{"formula": "α-quartz SiO2", "sg": "P3221", "case": "C on Si's site next to Sn on Si's site, charge 0, C1 symmetry", "xc": "PBEsol at r²SCAN's lattice", "remark": "the structure may be metastable in r2SCAN", "mean distance from C to 4 O neighbours (for the defect's C) [Å]": 1.395}